Calculated properties

C11H9AgClN3S (P-1) by r2SCAN+rVV10 shifted to the HSE06 gap → E_onset (direct absorption, α = 1/μm) 3.90 eV, calculated blueshift of the absorption onset from the bandgap 0.02 eV, E_onset (direct absorption, α = 10/μm) 4.19 eV, α_direct at λ = 589 nm 0.00 per μm, limiting efficiency of a 0.5-micrometre-thick solar cell based on the direct absorption spectrum 0.1 %